First-principles data

* Fe2 Se4 Tl3 (C2/m): r2SCAN+rVV10 Fe-site Vzz 5.00 ×10²¹ V/m², EFG asymmetry parameter η at the Fe site 0.67
* Co2 Fe6 N1 (I4/mmm): DFT-r2SCAN Co-site Vzz 1.26 ×10²¹ V/m², EFG asymmetry parameter η at the Co site 0.00, magnitude of e²qQ/h at the Co site 12.8 MHz, highest pure quadrupole resonance frequency of cobalt 2.74 MHz, N-site Vzz -2.51 ×10²¹ V/m², EFG asymmetry parameter η at the N site 0.00
* In1 Sn2 Sr2 (C2/m): DFT-r2SCAN In-site Vzz -2.83 ×10²¹ V/m², EFG asymmetry parameter η at the In site 0.77, magnitude of e²qQ/h at the In site 52.7 MHz, highest pure quadrupole resonance frequency of indium 8.35 MHz
* Al1 Fr3 H6 (Fm3̄m): DFT-r2SCAN Al-site Vzz 0.00 ×10²¹ V/m², H-site Vzz 0.61 ×10²¹ V/m², EFG asymmetry parameter η at the H site 0.00, magnitude of e²qQ/h at the H site 0.042 MHz, highest pure quadrupole resonance frequency of hydrogen 0.032 MHz
* Cu2 Pd1 S4 Si1 (I4̄2m): DFT-r2SCAN Cu-site Vzz -0.59 ×10²¹ V/m², EFG asymmetry parameter η at the Cu site 0.00, magnitude of e²qQ/h at the Cu site 3.12 MHz, highest pure quadrupole resonance frequency of copper 1.56 MHz, Si-site Vzz -0.17 ×10²¹ V/m², EFG asymmetry parameter η at the Si site 0.00
* BaFe4P12 (Im-3): DFT-r2SCAN Ba-site Vzz -1.68 ×10²¹ V/m², EFG asymmetry parameter η at the Ba site 0.67, magnitude of e²qQ/h at the Ba site 9.56 MHz, highest pure quadrupole resonance frequency of barium 5.13 MHz, Fe-site Vzz 5.49 ×10²¹ V/m², EFG asymmetry parameter η at the Fe site 0.65
* Cs2 Hg1 Rb2 Sb2 (R3̄m): r2SCAN+rVV10 Cs-site Vzz 8.95 ×10²¹ V/m², EFG asymmetry parameter η at the Cs site 0.00, magnitude of e²qQ/h at the Cs site 0.743 MHz, highest pure quadrupole resonance frequency of cesium 0.159 MHz, Rb-site Vzz 1.45 ×10²¹ V/m², EFG asymmetry parameter η at the Rb site 0.00
* defect chalcopyrite CdAl₂Te₄: r2SCAN+rVV10 Cd-site Vzz 1.36 ×10²¹ V/m², EFG asymmetry parameter η at the Cd site 0.00, Te-site Vzz -21.9 ×10²¹ V/m², EFG asymmetry parameter η at the Te site 0.51
* B4 Mn1 Mo2 W1 (Amm2): DFT-r2SCAN W-site Vzz -8.22 ×10²¹ V/m², EFG asymmetry parameter η at the W site 0.41, Mo-site Vzz 2.48 ×10²¹ V/m², EFG asymmetry parameter η at the Mo site 0.95, magnitude of e²qQ/h at the Mo site 1.32 MHz, highest pure quadrupole resonance frequency of molybdenum 0.351 MHz
* As1 O6 Sr1 V1 (P3̄1c): DFT-r2SCAN O-site Vzz 6.96 ×10²¹ V/m², EFG asymmetry parameter η at the O site 0.37, magnitude of e²qQ/h at the O site 4.31 MHz, highest pure quadrupole resonance frequency of oxygen 1.26 MHz
* Ti3Ni2IrGa3 (P-62m): DFT-r2SCAN Ti-site Vzz 0.99 ×10²¹ V/m², EFG asymmetry parameter η at the Ti site 0.50, magnitude of e²qQ/h at the Ti site 5.91 MHz, highest pure quadrupole resonance frequency of titanium 1.23 MHz, Ni-site Vzz 3.68 ×10²¹ V/m², EFG asymmetry parameter η at the Ni site 0.00
* TlRa₂Cu₂CmO₇ (Pmm2): r2SCAN+U Tl-site Vzz -40.2 ×10²¹ V/m², EFG asymmetry parameter η at the Tl site 0.88, Ra-site Vzz -11.6 ×10²¹ V/m², EFG asymmetry parameter η at the Ra site 0.28, Cu-site Vzz -6.81 ×10²¹ V/m², EFG asymmetry parameter η at the Cu site 0.06
* C18H13NO4 (P-1): r2SCAN+rVV10 N-site Vzz -6.33 ×10²¹ V/m², EFG asymmetry parameter η at the N site 0.11, magnitude of e²qQ/h at the N site 3.13 MHz, highest pure quadrupole resonance frequency of nitrogen 2.43 MHz
* C₄H₁₂N₂O₁₀Se₂V₂ (P2₁/c): r2SCAN+rVV10 N-site Vzz -2.70 ×10²¹ V/m², EFG asymmetry parameter η at the N site 0.81, magnitude of e²qQ/h at the N site 1.34 MHz, highest pure quadrupole resonance frequency of nitrogen 1.27 MHz, V-site Vzz -6.77 ×10²¹ V/m², EFG asymmetry parameter η at the V site 0.54
* CaScAu4Zn2 (R-3m): DFT-r2SCAN Ca-site Vzz -0.74 ×10²¹ V/m², EFG asymmetry parameter η at the Ca site 0.00, magnitude of e²qQ/h at the Ca site 0.734 MHz, highest pure quadrupole resonance frequency of calcium 0.157 MHz, Sc-site Vzz -0.57 ×10²¹ V/m², EFG asymmetry parameter η at the Sc site 0.00
* Ag1 Mg8 Sn2 (C2/m): DFT-r2SCAN Ag-site Vzz -2.13 ×10²¹ V/m², EFG asymmetry parameter η at the Ag site 0.06, Sn-site Vzz 2.28 ×10²¹ V/m², EFG asymmetry parameter η at the Sn site 0.47
* Ca1 Cr2 O7 (P2₁): DFT-r2SCAN Ca-site Vzz 2.29 ×10²¹ V/m², EFG asymmetry parameter η at the Ca site 0.77, magnitude of e²qQ/h at the Ca site 2.26 MHz, highest pure quadrupole resonance frequency of calcium 0.455 MHz
* Cr1 F5 Y1 (P2₁/c): r2SCAN+U Y-site Vzz -1.91 ×10²¹ V/m², EFG asymmetry parameter η at the Y site 0.65, Cr-site Vzz 0.74 ×10²¹ V/m², EFG asymmetry parameter η at the Cr site 0.92, magnitude of e²qQ/h at the Cr site 2.67 MHz, highest pure quadrupole resonance frequency of chromium 1.51 MHz
* Ag1 F2 Mn1 Se1 (P4/mmm): DFT-r2SCAN Ag-site Vzz 7.60 ×10²¹ V/m², EFG asymmetry parameter η at the Ag site 0.00, Mn-site Vzz 5.05 ×10²¹ V/m², EFG asymmetry parameter η at the Mn site 0.00, magnitude of e²qQ/h at the Mn site 40.3 MHz, highest pure quadrupole resonance frequency of manganese 12.1 MHz
* V2IrC (R3m): DFT-r2SCAN C-site Vzz 0.30 ×10²¹ V/m², EFG asymmetry parameter η at the C site 0.00
* Cu2 Zr1 (Cmcm): DFT-r2SCAN Zr-site Vzz 4.19 ×10²¹ V/m², EFG asymmetry parameter η at the Zr site 0.02, magnitude of e²qQ/h at the Zr site 17.8 MHz, highest pure quadrupole resonance frequency of zirconium 5.35 MHz, Cu-site Vzz 3.72 ×10²¹ V/m², EFG asymmetry parameter η at the Cu site 0.07
* CsIn5S8 (C2/m): DFT-r2SCAN Cs-site Vzz -6.87 ×10²¹ V/m², EFG asymmetry parameter η at the Cs site 0.86, magnitude of e²qQ/h at the Cs site 0.570 MHz, highest pure quadrupole resonance frequency of cesium 0.112 MHz
* In3Sn3Bi (P-1): DFT-r2SCAN Bi-site Vzz -19.0 ×10²¹ V/m², EFG asymmetry parameter η at the Bi site 0.66, magnitude of e²qQ/h at the Bi site 194 MHz, highest pure quadrupole resonance frequency of bismuth 31.2 MHz
* Cd1 Cs2 Se4 Si1 (Fddd): r2SCAN+rVV10 Cs-site Vzz 9.02 ×10²¹ V/m², EFG asymmetry parameter η at the Cs site 0.42, magnitude of e²qQ/h at the Cs site 0.748 MHz, highest pure quadrupole resonance frequency of cesium 0.157 MHz, Cd-site Vzz -4.59 ×10²¹ V/m², EFG asymmetry parameter η at the Cd site 0.16
* Cu5 Ni2 Rh1 (Pbam): DFT-r2SCAN Ni-site Vzz -1.81 ×10²¹ V/m², EFG asymmetry parameter η at the Ni site 0.07, magnitude of e²qQ/h at the Ni site 7.11 MHz, highest pure quadrupole resonance frequency of nickel 3.56 MHz, Rh-site Vzz -4.34 ×10²¹ V/m², EFG asymmetry parameter η at the Rh site 0.26
* Cs2ScGaS4 (Fddd): r2SCAN+rVV10 S-site Vzz 9.89 ×10²¹ V/m², EFG asymmetry parameter η at the S site 0.16, magnitude of e²qQ/h at the S site 16.6 MHz, highest pure quadrupole resonance frequency of sulfur 8.33 MHz
* BaVSe3 (Cmc21): r2SCAN+rVV10 Ba-site Vzz -4.65 ×10²¹ V/m², EFG asymmetry parameter η at the Ba site 0.98, magnitude of e²qQ/h at the Ba site 26.5 MHz, highest pure quadrupole resonance frequency of barium 15.2 MHz, V-site Vzz 5.46 ×10²¹ V/m², EFG asymmetry parameter η at the V site 0.50
* Mg1 Na2 S4 Th1 (P2/m): DFT-r2SCAN Mg-site Vzz -0.33 ×10²¹ V/m², EFG asymmetry parameter η at the Mg site 0.51, magnitude of e²qQ/h at the Mg site 1.59 MHz, highest pure quadrupole resonance frequency of magnesium 0.457 MHz, Th-site Vzz -14.4 ×10²¹ V/m², EFG asymmetry parameter η at the Th site 0.94
* Cs1 H4 O5 Sb1 (P1̄): DFT-r2SCAN Cs-site Vzz 1.28 ×10²¹ V/m², EFG asymmetry parameter η at the Cs site 0.75, magnitude of e²qQ/h at the Cs site 0.106 MHz, highest pure quadrupole resonance frequency of cesium 0.021 MHz, Sb-site Vzz 5.17 ×10²¹ V/m², EFG asymmetry parameter η at the Sb site 0.87
* Ca1 Mg6 Sr5 (Immm): DFT-r2SCAN Ca-site Vzz 0.35 ×10²¹ V/m², EFG asymmetry parameter η at the Ca site 0.72, magnitude of e²qQ/h at the Ca site 0.350 MHz, highest pure quadrupole resonance frequency of calcium 0.071 MHz
* Al4 Sr3 Zn1 (Pmmn): DFT-r2SCAN Zn-site Vzz 5.24 ×10²¹ V/m², EFG asymmetry parameter η at the Zn site 0.78, magnitude of e²qQ/h at the Zn site 15.5 MHz, highest pure quadrupole resonance frequency of zinc 4.24 MHz
* Fe4 Ni15 Sn1 (P4/mmm): DFT-r2SCAN Sn-site Vzz 2.89 ×10²¹ V/m², EFG asymmetry parameter η at the Sn site 0.00